orthorhombic MgGa2SiN4 (space group Pmn2_1), substitutional beryllium on the gallium site (Be_Ga) | the study of a defect (r2SCAN, against HSE06's band edges, with one trapped carrier's self-interaction removed) | defect's formation energy in mid-gap, under the growth that favours it: 1.22 eV
tetragonal ordered AlSb0.5P0.5 (space group I-42d), interstitial hydrogen (H_i) | the study of a defect (r2SCAN, against HSE06's band edges) | defect's formation energy in mid-gap, under the growth that favours it: 1.73 eV
beta-triboron silicide, interstitial hydrogen (H_i) | the study of a defect (r2SCAN, against HSE06's band edges) | defect's formation energy in mid-gap, under the growth that favours it: 1.42 eV
orthorhombic Cd2BeO3 (space group Cmc2_1), substitutional nitrogen on the oxygen site (N_O) | the study of a defect (r2SCAN, against HSE06's band edges) | defect's formation energy in mid-gap, under the growth that favours it: 3.30 eV
tetragonal CuHg2BS4 (space group I-4), interstitial hydrogen (H_i) | the study of a defect (r2SCAN, against HSE06's band edges) | defect's formation energy in mid-gap, under the growth that favours it: 1.11 eV
monoclinic Al2GeO5 (space group C2/c), interstitial fluorine (F_i) | the study of a defect (r2SCAN, against HSE06's band edges, with one trapped carrier's self-interaction removed) | defect's formation energy in mid-gap, under the growth that favours it: 4.64 eV | mid-gap cost of interstitial F from its element: 1.41 eV
Rb3K3Sn2O3I4 (space group P-3m1), Te on I's site | the study of a defect (r2SCAN+rVV10, against HSE06's band edges, with one trapped carrier's self-interaction removed) | defect's formation energy in mid-gap, under the growth that favours it: 0.09 eV
orthorhombic Ga4As2O9 (space group Pmc2_1), substitutional nitrogen on the oxygen site (N_O) | the study of a defect (r2SCAN, against HSE06's band edges) | defect's formation energy in mid-gap, under the growth that favours it: 2.65 eV
orthorhombic MgAlSbTe (space group Pmn2_1), substitutional zinc on the aluminum site (Zn_Al) | the study of a defect (r2SCAN+rVV10, against HSE06's band edges, with one trapped carrier's self-interaction removed) | defect's formation energy in mid-gap, under the growth that favours it: 0.01 eV
monoclinic AgInSi2O6 (space group C2/c), substitutional aluminum on the silicon site (Al_Si) | the study of a defect (r2SCAN, against HSE06's band edges, with one trapped carrier's self-interaction removed) | defect's formation energy in mid-gap, under the growth that favours it: 0.26 eV
orthorhombic CuHgAlTe3 (space group C222_1), interstitial hydrogen (H_i) | the study of a defect (r2SCAN+rVV10, against HSE06's band edges) | defect's formation energy in mid-gap, under the growth that favours it: 1.54 eV
trigonal MgZn2Te2Se (space group P3m1), substitutional antimony on the tellurium site (Sb_Te) | the study of a defect (r2SCAN, against HSE06's band edges, with one trapped carrier's self-interaction removed) | defect's formation energy in mid-gap, under the growth that favours it: 0.18 eV
monoclinic LiCuZnTe2 (space group Cm), interstitial hydrogen (H_i) | the study of a defect (r2SCAN, against HSE06's band edges) | defect's formation energy in mid-gap, under the growth that favours it: 1.37 eV
cubic ordered InSb0.75As0.25 (space group P-43m), interstitial hydrogen (H_i) | the study of a defect (r2SCAN+rVV10, against HSE06's band edges) | defect's formation energy in mid-gap, under the growth that favours it: 1.41 eV
beta-germanium(IV) selenide (space group P2_1/c), substitutional arsenic on the selenium site (As_Se) | the study of a defect (r2SCAN+rVV10, against HSE06's band edges) | defect's formation energy in mid-gap, under the growth that favours it: 1.06 eV
wurtzite BeSe (space group P63mc), interstitial H | the study of a defect (r2SCAN, against HSE06's band edges) | defect's formation energy in mid-gap, under the growth that favours it: 2.12 eV